Formula, Space group, Case, Functional, Result
LiGa(NH2)4, P21, -, r²SCAN, refractive index with the optical electric field at polar angle 36° from the z-axis and azimuthal angle 180° from the x-axis 1.615; index of refraction for b-polarized light 1.645; refractive index with the optical electric field at polar angle 54° from the z-axis and azimuthal angle 0° from the x-axis 1.648
KZnSb, P63/mmc, T/K = 300, r²SCAN+rVV10, "single-grain lattice thermal conductivity κ_l (a axis, 100 nm grain) 2.9 W m-1 K-1; κ_L along b in a single 100 nm grain 2.9 W m-1 K-1; grain-interior phonon thermal conductivity parallel to c at 100 nm grain size 0.67 W m-1 K-1"